Computed values

Compound	Symmetry	Case	Theory	Remark	Result	experiment
tetragonal Cu2PdZn4	I4/mmm	-	DFT-LDA	-	ΔEf -0.1 eV atom⁻¹	-
trigonal CdF6InMo	P312	-	LAK	doubtful: it includes the strain energy of another functional's geometry	ΔEf -2.6 eV atom⁻¹	-
orthorhombic Br4FrK3	Cmmm	with the lattice vectors of FrRb3Br4	PET-MAD-S 1.6 (machine-learned potential)	-	frequency of the lowest Γ-point optical mode (negative values denote imaginary frequencies) 30.40 1/cm	-
orthorhombic CoRe2Sn3	Cmmm	-	DFT-LDA	-	theoretical bandgap energy 0.0 eV	-
rhombohedral Pd3Se2	R32	-	HSE06 hybrid DFT	-	theoretical bandgap energy 0.0 eV	-
rhombohedral BaCaS2	R-3m	+1.6% biaxial (0001) strain at constant perpendicular cell length	HSE06 hybrid DFT	-	theoretical bandgap energy 3.1 eV	-
hexagonal LaMg2P3Zn	P63/mmc	-	BEEF-vdW	-	Debye temperature (elastic) 367.1 K	-
MgPdZn2	P4/mmm	-	r2SCAN meta-GGA	-	density of states within about 0.2 eV of the Fermi energy 0.277 states/eV per atom; Fermi velocity averaged over the Fermi surface 11.43 10⁵ m/s; Drude plasma energy ħω_p averaged over directions 8.492 eV; basal-plane Drude plasma energy ħω_p 8.879 eV; c-axis unscreened plasma energy 7.659 eV; direction-averaged ρλ 8.382 10⁻¹⁶ Ω m²	-
orthorhombic hafnium dioxide (HfO2)	Pca21	(001) biaxial strain, ε = -1%	HSE06+BSE	-	binding energy Eb of the lowest-energy direct exciton 0.551 eV; index of refraction at 589 nm (excitons included) 2.254	unstrained HfO2 (phase not stated): refractive index 1.95 (infrared)
tetragonal At2Cl2Cs2Pb	I4/mmm	pressure: 6 GPa	r2SCAN meta-GGA	-	theoretical lowest direct bandgap 2.244 eV	-
orthorhombic CGe3Pb2Zr2	Pmm2	-	HSE06 hybrid DFT	-	ΔEf 0.5 eV atom⁻¹	-
orthorhombic lanthanum monosilicide (LaSi)	Pnma	with the lattice vectors of ZrSi	HSEsol	-	theoretical bandgap energy 0.0 eV	-
rhombohedral potassium azide (KN3)	R-3m	-	mBJ	-	CBM effective mass 1.87 m0	-
monoclinic AsMg4N6P	Cm	-	r²SCAN0	-	theoretical bandgap energy 5.6 eV	-
tetragonal AgAuZr2	P4mm	-	HSE06 hybrid DFT	-	density of states within about 0.2 eV of the Fermi energy 0.444 states/eV per atom; Fermi velocity averaged over the Fermi surface 5.483 10⁵ m/s	-
orthorhombic Cu4K4S3Se	Imm2	(010) biaxial strain, ε = +1.2%	DD-RSH-CAM	-	theoretical lowest direct bandgap 2.090 eV	-
orthorhombic Ca2Cl5Rb	Immm	shear strain of +3.6% between the [010] and [100] directions	HSE06 hybrid DFT	-	theoretical bandgap energy 6.1 eV	-
rhombohedral AlBa2Si	R3m	-	DFT (PBEsol)	-	direction-averaged ρλ 16.82 10⁻¹⁶ Ω m²; ρ0λ within the basal plane 13.45 10⁻¹⁶ Ω m²; ρλ figure of merit for c-axis transport 33.71 10⁻¹⁶ Ω m²; Poisson's ratio νH in the Hill approximation 0.297	-
hexagonal BiCuIn	P63mc	with the lattice vectors of AuInBi	PET-OMat-S (machine-learned potential)	-	frequency of the lowest Γ-point optical mode (negative values denote imaginary frequencies) 20.07 1/cm	-
trigonal SiSn	P3m1	-	r2SCAN meta-GGA	-	volume 27 A^3/atom	-
tetragonal AuGa2LaZn	I-4m2	with the lattice vectors of LaCuZnGa2	HSE12+SOC	-	theoretical bandgap energy 0.0 eV	-
tetragonal CdLaYZn	P4mm	-	N12	-	ΔEf -0.3 eV atom⁻¹	-
MoCuAl	I4mm	-	PET-OMAD-S (machine-learned potential)	-	second-order elastic constant C44 101.5 GPa; Poisson's ratio νH in the Hill approximation 0.354; speed of sound (longitudinal, polycrystalline) 5.637 km/s; transverse wave speed cT in a polycrystalline solid 2.676 km/s; Debye temperature (elastic) 374.7 K	-
MgZr2Au3	P4/mmm	-	mBEEF	-	density of states within about 0.2 eV of the Fermi energy 0.753 states/eV per atom	-
orthorhombic MoN2Ti2V	Imm2	-3% [001] uniaxial strain	HSE06 hybrid DFT	-	density of states within about 0.2 eV of the Fermi energy 0.416 states/eV per atom; strain energy 6.768 meV/atom; σ_uniaxial (tensile > 0) -6.290 GPa	-
Bi2O2S	Pnnm	at 8 GPa	r2SCAN meta-GGA	-	longest S bond length in the first coordination shell 3.761 Å; change in cell volume -8.817 %	-
RbAsS2	Cc	+2% biaxial strain in the (010) plane	DFT (PBEsol)	-	strain energy 2.635 meV/atom; mean in-plane stress (negative in compression) 0.635 GPa	-
trigonal C3SiTaW	P3m1	-	TM	-	ΔEf 0.2 eV atom⁻¹	-
triclinic H3S2	P1	pressure: 1.5 GPa	rVV10	without LO-TO splitting	top zone-centre optical mode 2573 1/cm	-
rhombohedral PtW4	R-3m	with the lattice vectors of V4Pt	r2SCAN meta-GGA	-	phonon-limited basal-plane resistivity at 300 K 24.55 μΩ cm; 300 K lattice-scattering resistivity along c 15.57 μΩ cm; electron-phonon coupling constant λ 0.679; electron mean free path (EMFP) at 300 K 4.630 nm	-
monoclinic CdMg3Ti8	C2/m	-	DFT (PBEsol)	-	isotropic shear modulus μ (Hill approximation) 42.40 GPa; E_Hill 108.5 GPa; Γ-point frequency of the computational cell's topmost phonon branch 337.1 1/cm; formation energy referenced to the I4/mmm phases of Ti2Mg and Ti2Cd -10.97 meV/atom; Poisson's ratio νH in the Hill approximation 0.280; speed of sound (longitudinal, polycrystalline) 5.644 km/s	-
tetragonal Ba2NaSr	P4mm	-	PET-MAD-S 1.6 (machine-learned potential)	-	bulk modulus K 8 GPa	-